{"formula": "Nb6Ta3Mo2Ti", "sg": "Immm", "xc": "r²SCAN", "average distance from Ta to its 8 nearest neighbors [Å]": 2.832}
{"formula": "NbTaMo7", "sg": "Fmm2", "xc": "r²SCAN", "average distance from Ta to its 8 nearest neighbors [Å]": 2.779}
{"formula": "Ta3Nb2Mo", "sg": "Cmmm", "xc": "r²SCAN", "average distance from Ta to its 8 nearest neighbors [Å]": 2.854}
{"formula": "TaTi3Ru2Rh2Co4Al4", "sg": "Fmm2", "xc": "GGA-PBEsol", "average distance from Ta to its 8 nearest neighbors [Å]": 2.583}